First-principles data

optB88-vdW gives CaAlSiN3 [P21] (remark: doubtful: it includes the strain energy of another functional's geometry) a formation energy of -1.6 eV per atom. PET-OMAD-S (machine-learned potential) gives HgCd₅S₄Se₂ [P3̄m1, #164] a formation energy of -0.4 eV per atom. HSE06 gives Li₃PSSe₃ [Cm, #8] a formation energy of -0.9 eV per atom. r2SCAN+rVV10+SOC gives barium lead sulfide (BaPb₂S₃) [Immm, #71] (remark: doubtful: it includes the strain energy of another functional's geometry) a formation energy of -1.2 eV per atom.